Calculated properties

Crystal	Space group	System	Theory	Remark	Substitutional energy [eV]
MoSn2	I4/mcm	Cd substituting for Sn, 1 in 16	r2SCAN-L	doubtful: it includes the strain energy of another functional's geometry	0.8
Ba2AgO3	Immm, No. 71	O-site N (N_{O}) (next to 2 Ag), site fraction 1/15	hybrid DFT (HSE06)	doubtful: the cells may differ in a second way, such as a distortion that only some of them made, so their differences needn't come from the stated change	4.0
TaW6Mo	P4/mmm, No. 123	Ta-site Hf (Hf_{Ta}), site fraction 1/4	DFT (PBEsol)	-	0.3
Si2CN4	Pc, No. 7	Si-site Ni (Ni_{Si}), site fraction 1/8	DFT (PBEsol)	doubtful: the cell isn't fully relaxed	6.7
NiAg11Sn4	Pmm2	In substituting for Sn (site 1 of 4), 1 in 8	DFT-LDA	doubtful: it includes the strain energy of another functional's geometry	-0.3
NaScAg2Cl6	R3	Au substituting for Ag (site 2 of 2), 1 in 8	hybrid DFT (HSE06)	-	1.2
Nb6MoCr	I4/mmm, No. 139	Cr-site Cu (Cu_{Cr}), site fraction 1/4	DFT (r2SCAN)	-	-0.2
BaCa3Al8	P3m1, No. 156	Ca-site Sc (Sc_{Ca}) (next to 12 Al, 3 Ba and 1 Ca), site fraction 1/9	DFT (r2SCAN)	doubtful: it includes the strain energy of another functional's geometry	0.2
SiGe	R3, No. 146	Ge-site Sb (Sb_{Ge}) (next to 2 Ge and 2 Si), site fraction 1/16	hybrid DFT (HSE06)	doubtful: it includes the strain energy of another functional's geometry	0.6
Au6Sn2Bi	C2/c, No. 15	Bi-site Mn (Mn_{Bi}), site fraction 1/4	DFT (PBEsol)	-	0.6
Sn2GeSi	I212121, No. 24	Sn-site Bi (Bi_{Sn}) (next to 2 Ge and 2 Sn), site fraction 1/16	DFT (r2SCAN)	doubtful	0.6
Hf4SiC2	P21/m, No. 11	C-site Ge (Ge_{C}), site fraction 1/8	rev-vdW-DF2	doubtful: it includes the strain energy of another functional's geometry	2.4
HfCuSn	P4/nmm, No. 129	Hf-site Zr (Zr_{Hf}), site fraction 1/8	PET-OMat-S (machine-learned potential)	-	-0.4
Hf2Si	I4/mcm, No. 140	Si-site Au (Au_{Si}), site fraction 1/8	MACE-MPA-0 (machine-learned potential)	-	1.4
TiO2-II	Pbcn, No. 60	Ti-site Ir (Ir_{Ti}), site fraction 1/8	hybrid DFT (HSE06)	doubtful: it includes the strain energy of another functional's geometry	7.9
Fr4AuBr3	Cmmm, No. 65	Au-site Ag (Ag_{Au}), site fraction 1/4	DFT (r2SCAN)	-	1.0
ilmenite-type LiNbO3	R-3, No. 148	O-site Se (Se_{O}), site fraction 1/24	DFT (PBEsol)	-	4.3
In5AlAs6	Pm, No. 6	In-site Si (Si_{In}) (site 5 of 5), site fraction 1/10	hybrid DFT (HSE06)	doubtful: it includes the strain energy of another functional's geometry	1.6
AuAg2	P-62m	Pd substituting for Au (site 1 of 2), 1 in 9	revTPSS	doubtful: it includes the strain energy of another functional's geometry	-0.1
Sr2Au2Ge3	P21/m, No. 11	Ge-site Si (Si_{Ge}) (9-fold site), site fraction 1/12	SevenNet-l3i5 (machine-learned potential)	-	0.3
Ta4SiSe8	F-43m, No. 216	Si-site Sb (Sb_{Si}), site fraction 1/4	SevenNet-0 (machine-learned potential)	-	0.6
Pt3Al	P4/mbm	Na substituting for Al, 1 in 8	OFR2	doubtful: it includes the strain energy of another functional's geometry	2.8
Sr2Ca2Au	C2/m, No. 12	Sr-site K (K_{Sr}), site fraction 1/12	PET-MAD-S 1.6 (machine-learned potential)	doubtful: the cells may differ in a second way, such as a distortion that only some of them made, so their differences needn't come from the stated change	0.5
Al5AsSb4	I-4, No. 82	Sb-site P (P_{Sb}), site fraction 1/16	DFT-LDA	doubtful: it includes the strain energy of another functional's geometry	-0.6
InBr2	Pnna	Ga substituting for In (4-fold site), 1 in 16	DFT-LDA	-	-0.2
LaAuS2	Pbcm, No. 57	La-site Zr (Zr_{La}), site fraction 1/8	r2SCAN+D3(BJ)-ATM+SOC	-	3.1
NiAl7	Fm-3m	Si substituting for Al (next to 12 Al), 1 in 28	DFT (r2SCAN)	-	0.3
In2PSb	P1, No. 1	Sb-site Bi (Bi_{Sb}) (site 2 of 2), site fraction 1/9	DFT (r2SCAN)	-	0.4
NbS	P3m1	Si substituting for Nb, 1 in 18	MACE-MPA-0 (machine-learned potential)	-	2.5
inverse spinel NiFe2O4	Imma, No. 74	Ni-site Co (Co_{Ni}), site fraction 1/4	DFT (r2SCAN)	-	-0.2
In3Ga3As4Sb2	Pm	Se substituting for As (site 4 of 4), 1 in 8	MACE-MPA-0 (machine-learned potential)	-	-0.1
Mg2Cd3Se5	Cm, No. 8	Se-site Bi (Bi_{Se}) (site 1 of 5), site fraction 1/15	DFT-LDA	doubtful: it includes the strain energy of another functional's geometry	3.0